Computed values

saddle point for the gas-phase CoCl2 + Si2H6 → CoHCl + SiH3SiH2Cl ligand-exchange reaction, quartet pathway / ωB97X-D3(BJ) / Co–H Mayer BO (additional inter-reactant bond): 0.24 / Hirshfeld group charge Q of the atoms originating from the first reactant: -0.11 e / excess of spin-up over spin-down electrons on the first reactant's atoms: 2.80